α-cristobalite SiO₂(101) surface with 4.9 single silanol groups per nm², C atom (in C8H13HfO; bonded to 3 H and C) of the adsorbed product of the step O-H* + Hf(MeCp)2Me(OMe) → O-Hf(MeCp)Me(OMe)* + MeCpH, surface concentration Γ = 0.61 nm⁻²; r2SCAN+rVV10 (remark: the product may have lower forms); bond length C-H 1.09 Å; bond length C-C 1.49 Å; height above the adsorbate-free surface's top heavy atom 4.9 Å